DFT results

Task: estimate the HSE06 result for Pb2CdSnS4 (#166).
Answer: mean electron mass 0.19 electron masses

Task: estimate the r2SCAN result for Ni2Se3 (#148) (-1% (0001) biaxial strain).
Answer: density of states within about 0.2 eV of the Fermi level 0.586 states/eV per atom, energy relative to the unstrained cell 1.939 meV/atom and mean in-plane stress, positive in tension -1.680 GPa

Q: What does SCAN give for Fe7AlN2 (#123)?
A: The net moment is 1.72 μB per atom.

Task: estimate the MVS result for Ti4InO3 (#194) (in the unit cell of Ti4InN3).
Answer: density of states within about 0.4 eV of the Fermi level 0.558 states/eV per atom